First-principles data

Within rev-vdW-DF2, HNMe2 adsorbed on bare tetragonal W2N(001), of the β-Mo2N type (intact molecule, surface coverage 0.68 nm^-2) (remark: the surface is metastable, as it has a lower form) is found to have a shortest N-W bond length between adsorbate and surface of 2.28 angstrom.